First-principles data

We ran r2SCAN with a full core hole on a hydroxyl's O at interstitial H (charge +1) in amorphous-phase InGaZnO₄ (remark: such values missed their lab check; a learned potential made the glass; some sites aren't minima in HSE06; some sites include a lasting rearrangement of the glass) and found that its shift of the onset of the O K-edge absorption (relative to the same atom without the defect, mean over the 8 sites where it's bonded to 1 In, 1 Ga and 1 Zn) is 1.91 eV, its shift of the onset of the O K-edge absorption (relative to the same atom without the defect, mean over the 4 sites where it's bonded to 1 In and 1 Zn) is 1.30 eV, its shift of the onset of the O K-edge absorption (relative to the same atom without the defect, mean over the 11 sites where it's bonded to 1 In and 2 Zn) is 1.91 eV, its shift of the centroid of the O K-edge absorption (relative to the same atom without the defect, mean over 61 sites) is 0.87 eV, its shift of the centroid of the O K-edge absorption (relative to the same atom without the defect, lowest of 61 sites) is 0.40 eV and its shift of the centroid of the O K-edge absorption (relative to the same atom without the defect, highest of 61 sites) is 1.43 eV.